First-principles data

YSc2Te4 [C2/m, No. 12]
functional: OFR2
density of states N(E) averaged over approximately E_F ± 0.2 eV: 0.519 states/eV per atom

Al4SeS3Cl4 [P3m1, No. 156]
functional: PBEsol+D3
calculated band gap E_g: 3.4 eV

CaCoMnGe2 [I-4m2, No. 119], neutral antisite Ge on the Mn sublattice, 25-atom cell
functional: r2SCAN meta-GGA
largest local spin magnetic moment μ_spin: 3.513 μB

post-perovskite magnesium metagermanate, substitutional Si impurity at the Mg site, 1 in 6
functional: r2SCAN meta-GGA
cell parameter a: 2.831 angstrom
cell length b: 9.534 angstrom
unit-cell edge length c: 7.093 angstrom
average bond length at the dopant site (8 nearest neighbors): 2.343 angstrom
volume change per atom: 5.233 %

Cd2MgZn5Te8 [Cm, No. 8]
functional: HSE06 hybrid DFT
atomic volume: 31 Å3/atom

AuAsTe [C2/m], (001) surface, 11.8 Å film
functional: optB86b-vdW
WF: 4.8 eV

ScZrRuCo(110) surface [F-43m, No. 216], 8.9 Å film
functional: r2SCAN meta-GGA
density of states N(E) averaged over approximately E_F ± 0.2 eV: 0.810 states/eV per atom

15R-ZnS [R3m], Bi substituting for Zn (site 4 of 5), 1 in 15
functional: HSE06 hybrid DFT
remark: doubtful: a missing or small moment may come from starting with too little spin, or none
calculated largest E_g near the Fermi energy: 1.483 eV
calculated E_gap (HOMO-LUMO): 0.000 eV
observed: undoped ZnS (sphalerite, F-43m): band gap = 3.6 eV

Sc4ZrCu [P4/mmm, No. 123], neutral antisite Sc on the Cu sublattice, 24-atom cell
functional: DFT (PBEsol)
density of states N(E) averaged over approximately E_F ± 0.4 eV: 1.487 states/eV per atom

TaMn2S6 [C2/m], neutral Mn vacancy, 27-atom cell
functional: PBEsol+DMFT
largest local d moment surviving at long times in the paramagnet: 2.922 μB
max. d-shell μ_inst: 3.190 μB

ZrZn3 [P63/mmc], (0001) surface, 8.6 Å film
functional: PET-OMat-S (machine-learned potential)
surface energy σ: 1.4 J/m²

NiBi3(010) surface [Pnma, No. 62], 8.2 Å film
functional: DFT (PBEsol)
WF: 4.2 eV

ScAu5 [P-62m], (10-10) surface, 4.3 Å film
functional: r2SCAN meta-GGA
remark: doubtful
density of states N(E) averaged over approximately E_F ± 0.2 eV: 0.563 states/eV per atom

Ga2AlAsSb2 [Pm, No. 6], substitutional Sn impurity at the Ga site (site 3 of 4), 1 in 8
functional: optB88-vdW
remark: doubtful: it includes the strain energy of another functional's geometry
energy of substitution: 0.8 eV

ScNiGe(010) surface [Pnma, No. 62], 6.1 Å film
functional: r2SCAN meta-GGA
average nearest-neighbor distance: 2.494 angstrom
slab thickness between the outermost nuclei: 4.374 angstrom
shortest interatomic distance d_min: 2.385 angstrom

YAg3Pd8Bi4 [I4/mmm]
functional: r2SCAN meta-GGA
density of states N(E) averaged over approximately E_F ± 0.4 eV: 0.421 states/eV per atom
mixing energy relative to YPd2Bi and AgPd2Bi in the P4/mmm structure: 0.301 meV per atom

SrIrZnSn [R3m, No. 160], substitutional In impurity at the Sn site, 1 in 8
functional: r2SCAN+rVV10
density of states N(E) averaged over approximately E_F ± 0.4 eV: 0.432 states/eV per atom

MgInBi [F-43m], (110) surface, 12.4 Å film
functional: HSEsol
remark: doubtful
WF: 3.9 eV

TiPt3S3Se5 [Cm]
functional: B1WC
calculated largest E_g near the Fermi energy: 0.724 eV
calculated E_gap (HOMO-LUMO): 0.724 eV

Co2Cu2Al [R-3m]
functional: MACE-MPA-0 (machine-learned potential)
bulk modulus B: 135 GPa

Ti6CuGa2 [P-62m, No. 189]
functional: HSE12s
density of states N(E) averaged over approximately E_F ± 0.4 eV: 0.775 states/eV per atom

MnFePt2Ni7 [Cm, No. 8]
functional: MACE-MPA-0 (machine-learned potential)
isotropic aggregate V_S: 2.777 km/s
Debye temperature from elastic constants: 402.3 K

Cu2HgSnS4 [Pmn2_1, No. 31]
functional: DFT (PBEsol)
formation energy from the elements: -0.3 eV atom⁻¹

LiNbO3-type ZnTiO3 [R3c]
functional: DFT-LDA
calculated largest E_g near the Fermi energy: 2.894 eV
calculated E_gap (HOMO-LUMO): 2.894 eV
observed: ZnTiO3 (R-3): band gap = 3.1 eV